First-principles data

We ran r2SCAN+rVV10 on the ligand transfer O* + COF2 → O-COF* + F*, which hands F to a top Si atom (originally bonded to 4 O) on amorphous SiO$_{2}$ at a free-OH density of 1.4 nm⁻² (simulation cell with a 1.45 nm² cross-section parallel to the surface) (remark: not checked against measurements; one patch of a glass that a learned potential made; the site is in a strained three-membered ring; the surface is metastable, as it has a lower form) and found that its intrinsic barrier from the adsorbed state is 1.23 eV, its saddle-point energy relative to the separated reactants is 0.84 eV, its reverse barrier is 3.15 eV and its overall energy barrier (largest energy rise from any state to any later state) is 1.23 eV.
When the etch step (*Ge)(*Si)(*SiF)GeF + HF(g) → (*Si)(*SiF)GeF2 + *GeH (HF breaking the Ge-Ge back bond) on F-terminated Si$_{0.5}$Ge$_{0.5}$(100)-(2×1) with one F per dimer atom (initial d(Ge–F) = 1.75 Å, d(Ge–Si) = 2.40 and 2.47 Å, d(Ge–Ge) = 2.43 Å at the reacting Ge, cleaved bond 2.43 Å, cell area 1.22 nm²) is calculated with rev-vdW-DF2//r2SCAN+rVV10 (remark: r2SCAN+rVV10 missed its lab check on barriers; one random arrangement of the alloy), the ΔE‡ relative to the adsorbed reactants is 1.67 eV, the saddle-point energy relative to the separated-reactant asymptote is 1.19 eV and the reverse barrier is 0.88 eV.
When the reaction O-SiH2(NHtBu)* + H2O → O-SiH2(OH)* + tBuNH2 (co-reactant's ligand exchange; following O-H* + SiH2(NHtBu)2 → O-SiH2(NHtBu)* + tBuNH2; the grafted Si is bonded to one O of the surface) on hydroxylated α-Al$_{2}$O$_{3}$(0001) with 15.3 bridging OH per nm² (calculated in a cell of 1.37 square nanometers) is calculated with HSE06-D3(BJ)//r2SCAN+rVV10 (remark: r2SCAN+rVV10 missed its lab check on barriers), the barrier height ΔE‡ referenced to the adsorbed reactant state is 1.06 eV, the saddle-point energy relative to the reactant asymptote is 0.45 eV and the E$_{a}$,rev from an intermediate is 1.34 eV.
We ran r2SCAN+rVV10 on the reaction Zr-O + HBr → Zr-Br + H-O of one molecule with one Zr-O bond in amorphous ZrO2 (at one 1.96 Å bond picked for a low transition state, with the attacked Zr bonded to 6 O, and the leaving O to 2 Zr at an angle of 146° to the bond) (remark: barely checked against measurements; a learned potential made the glass; other bonds change too; probably about 0.2 eV too low, to judge by coupled cluster on molecules; the search is unsure in glasses with a metal; next to no barrier is left with zero-point energy) and found that its E$_{TS}$ − E(lowest state of the molecule beside the bond) is 0.05 eV.
We ran rev-vdW-DF2//r2SCAN+rVV10 on the reaction SiH2Cl2(g) + NH2* → NH(SiH2Cl)* + HCl(g) (exchange with a surface group; the two bonds swap partners) at a surface Ga atom on otherwise adsorbate-free GaN(10$\bar{1}$0) surface (H* on an N next to the site, 1.32 nm² cell) (remark: not checked against measurements; a barrierless path may exist; a lower path may exist) and found that its E$_{a}$ (relative to an intermediate) is 1.49 eV, its ΔE$_{TS}$ with reactants at infinite separation as reference is -0.52 eV, its E$_{a}$,rev (from an intermediate) is 1.12 eV and its max(E$_{j}$ − E$_{i}$) over all states i and later states j of the reaction path, including the desorbed state is 1.66 eV.
When the reaction O-H* + (O)2Zr(C5H5)(NMe2)* → (O)3Zr(C5H5)* + HNMe2 (later ligand exchange; following O-H* + ZrCp(NMe2)3 → O-Zr(C5H5)(NMe2)2* + HNMe2 and then O-H* + O-Zr(C5H5)(NMe2)2* → (O)2Zr(C5H5)(NMe2)* + HNMe2; the grafted Zr is bonded to three O of the surface) on monoclinic HfO$_{2}$(001) bearing 7.6 bridging OH per nm² (hydroxylated) (calculated in a cell of 1.06 square nanometers) is calculated with HSE06-D3(BJ)//r2SCAN+rVV10 (remark: r2SCAN+rVV10 missed its lab check on barriers; a higher saddle may lie on the way), the E$_{a}$ is 0.95 eV and the reverse activation energy relative to the adsorbed products is 0.35 eV.
When the reaction W-O + H2S → W-SH + H-O of one molecule with one W-O bond in amorphous WO3 (at one 1.7 Å bond picked for a low transition state, with the attacked W bonded to 4 O, and the leaving O to 1 W) is calculated with r2SCAN+rVV10 (remark: barely checked against measurements; a learned potential made the glass; other bonds change too; its cells are open ones, with large voids; probably about 0.2 eV too low, to judge by coupled cluster on molecules; the search is unsure in glasses with a metal; includes the molecule's move from another atom, where it may react more easily; the attacked bond doesn't fully break), the E$_{TS}$ − E(lowest state of the molecule beside the bond) is 0.53 eV.
We ran rev-vdW-DF2//r2SCAN+rVV10 on the reaction N-H* + SiH3(NiPr2) → N-SiH3* + HNiPr2 (first ligand exchange) on amorphous Si3N4 with 4.3 NH2 and 4.3 NH per nm² (calculated in a cell of 1.16 square nanometers) (remark: r2SCAN+rVV10 missed its lab check on barriers; its edge-sharing tetrahedra may be unusually reactive; one patch of a glass that a learned potential made) and found that its barrier height ΔE‡ referenced to the adsorbed reactant state is 1.15 eV, its saddle-point energy relative to the reactant asymptote is 0.51 eV, its reverse activation energy relative to the adsorbed products is 1.37 eV and its overall barrier E$_{b}$ (biggest climb from any state to a downstream state, up to and including desorption) is 1.15 eV.